HSE06 ΔSCF on r2SCAN geometries run on a-InGaO (In:Ga = 2:1), In atom (with a share of the trapped electrons; neighbours O at 2.12, 2.23, 2.28 and 2.43 Å; nearest metal Ga at 2.96 Å; 1.72 Å from the defect) at an O vacancy (charge 0; the missing O was bonded to 2 In and 1 Ga; nearest metals In at 1.7 Å, Ga at 1.9 Å, In at 2.4 Å, In at 3.4 Å and In at 3.4 Å) (remark: not checked against measurements; a learned potential made the glass; it may ionize in a larger cell) finished: core-level In 3d binding-energy shift (relative to its element's mean in the defect-free film) = -0.73 eV
LAK ΔSCF on r2SCAN geometries run on amorphous In-Zn oxide (In:Zn = 1:3), In atom (with a share of the trapped electrons; neighbours O at 2.14, 2.19 and 2.22 Å; nearest metal In at 2.86 Å; 1.79 Å from the defect) at an O vacancy (charge 0; the missing O was bonded to 3 In and 1 Zn; nearest metals In at 1.8 Å, In at 2.0 Å, Zn at 2.5 Å, In at 2.7 Å and In at 3.5 Å) (remark: not checked against measurements; a learned potential made the glass; it may ionize in a larger cell) finished: core-level In 3d binding-energy shift (relative to its element's mean in the defect-free film) = -0.50 eV
LAK ΔSCF on r2SCAN geometries run on amorphous phase of In-Ga-Zn-O with 4:1:1 cation stoichiometry, In atom (with a share of the trapped electrons; neighbours O at 2.10, 2.12, 2.17 and 2.63 Å; nearest metal In at 2.95 Å; 3.96 Å from the defect) at interstitial H (charge -1; as a hydroxyl; nearest metals In at 2.5 Å, In at 2.7 Å, In at 2.8 Å, In at 3.2 Å and In at 3.3 Å) (remark: not checked against measurements; a learned potential made the glass; metals trap two of the electrons, and in HSE06 such forms are almost never as stable as charge +1; includes a lasting rearrangement of the glass; without the cell's charged background, about 0.2 eV higher per unit of positive charge) finished: core-level In 3d binding-energy shift (relative to its element's mean in the defect-free film) = -0.37 eV
r2SCAN ΔSCF run on In2O3 in the amorphous state, In atom (neighbours O at 2.06, 2.12, 2.19, 2.20 and 2.20 Å; nearest metal In at 3.24 Å), quenched, defect-free, sample ID 6 (remark: not checked against measurements; a learned potential made the glass) finished: core-level In 3d binding-energy shift (relative to its element's mean in the defect-free film) = 0.18 eV
r2SCAN ΔSCF run on a-InZnO (In:Zn = 2:1), In atom (with a share of the trapped electrons; neighbours O at 2.12, 2.14, 2.21, 2.21 and 2.38 Å; nearest metal In at 2.81 Å; 4.39 Å from the defect) at interstitial H (charge -1; as a hydroxyl; nearest metals In at 2.4 Å, In at 2.5 Å, In at 2.6 Å, Zn at 2.6 Å and In at 2.9 Å) (remark: not checked against measurements; a learned potential made the glass; the structure isn't a minimum in HSE06; it may ionize in a larger cell; metals trap two of the electrons, and in HSE06 such forms are almost never as stable as charge +1; includes a lasting rearrangement of the glass; without the cell's charged background, about 0.2 eV higher per unit of positive charge) finished: core-level In 3d binding-energy shift (relative to its element's mean in the defect-free film) = -0.57 eV
r2SCAN ΔSCF run on a-InZnO (In:Zn = 1:2), In atom (with a share of the trapped electrons; neighbours O at 2.08, 2.09 and 2.15 Å; nearest metal In at 2.66 Å; 3.97 Å from the defect) at interstitial H (charge -1; as a hydroxyl; nearest metals Zn at 2.4 Å, Zn at 2.5 Å, In at 2.9 Å, Zn at 3.0 Å and In at 3.1 Å) (remark: not checked against measurements; a learned potential made the glass; it may ionize in a larger cell; metals trap two of the electrons, and in HSE06 such forms are almost never as stable as charge +1; includes a lasting rearrangement of the glass; without the cell's charged background, about 0.2 eV higher per unit of positive charge) finished: core-level In 3d binding-energy shift (relative to its element's mean in the defect-free film) = -0.14 eV
r2SCAN ΔSCF run on amorphous In-Ga-Zn oxide (In:Ga:Zn = 5:1:3), In atom (neighbours O at 2.08, 2.11, 2.14, 2.17 and 2.21 Å; nearest metal Zn at 3.00 Å; 2.44 Å from the defect) at an O vacancy (charge +2; the missing O was bonded to 3 In and 1 Zn; nearest metals Zn at 2.2 Å, In at 2.4 Å, In at 2.5 Å, In at 2.6 Å and In at 3.0 Å) (remark: not checked against measurements; a learned potential made the glass; without the cell's charged background, about 0.2 eV higher per unit of positive charge) finished: core-level In 3d binding-energy shift (relative to its element's mean in the defect-free film) = 0.54 eV
LAK ΔSCF on r2SCAN geometries run on amorphous phase of In-Ga-Zn-O with 3:2:1 cation stoichiometry, In atom (neighbours O at 2.12, 2.12, 2.19, 2.22, 2.24 and 2.49 Å; nearest metal Ga at 3.13 Å), quenched, defect-free, sample ID 3 (remark: not checked against measurements; a learned potential made the glass) finished: core-level In 3d binding-energy shift (relative to its element's mean in the defect-free film) = 0.27 eV
HSE06 ΔSCF on r2SCAN geometries run on a-InGaZnO4 (cooling rate 270 K/ps), In atom (with a share of the trapped electrons; neighbours O at 2.16, 2.22, 2.23 and 2.34 Å; nearest metal Zn at 2.61 Å; 1.88 Å from the defect) at an O vacancy with one H 3.6 Å away (charge -1; as H on metal; the missing O was bonded to 2 In and 1 Ga; the metals nearest to the vacant site are Zn at 1.5 Å, In at 1.9 Å, Zn at 2.1 Å, Zn at 2.6 Å and Ga at 3.0 Å) (remark: not checked against measurements; a learned potential made the glass; metals trap two of the electrons, and in HSE06 such forms are almost never as stable as charge +1; includes a lasting rearrangement of the glass; without the cell's charged background, about 0.2 eV higher per unit of positive charge) finished: core-level In 3d binding-energy shift (relative to its element's mean in the defect-free film) = -0.13 eV
LAK ΔSCF on r2SCAN geometries run on amorphous phase of In-Ga-Zn-O with 2:1:1 cation stoichiometry, In atom (with a share of the trapped electrons; neighbours O at 2.15 and 2.55 Å; H at 2.34 Å; nearest metal Zn at 2.95 Å; 2.34 Å from the defect) at an O vacancy with one H 3.7 Å away (charge -1; as H on metal; the missing O was bonded to 1 In, 1 Ga and 1 Zn; the metals nearest to the vacant site are In at 2.2 Å, In at 2.6 Å, Ga at 3.3 Å, Zn at 3.6 Å and Ga at 3.8 Å) (remark: not checked against measurements; a learned potential made the glass; it may ionize in a larger cell; metals trap two of the electrons, and in HSE06 such forms are almost never as stable as charge +1; includes a lasting rearrangement of the glass; without the cell's charged background, about 0.2 eV higher per unit of positive charge) finished: core-level In 3d binding-energy shift (relative to its element's mean in the defect-free film) = -0.55 eV